Computed values

formula	symmetry	theory	calculated band gap with spin-orbit coupling [eV]
V2InTl3F9	C2/m, #12	r2SCAN+U	0.00
Sn3Ir2	C2/c, #15	r²SCAN	0.00
Pt4La4Ca	I4/m, #87	r²SCAN	0.00
AuTi3CN	P-3m1, #164	r²SCAN	0.00
ZrIr3	P63/mmc	r²SCAN	0.00
half-Heusler HfIrAs	F-43m	r²SCAN	0.00
Pd7SnSb2As2	I4/mmm	HSE06	0.00
Re2BiO6	C2/c, #15	HSE06	0.00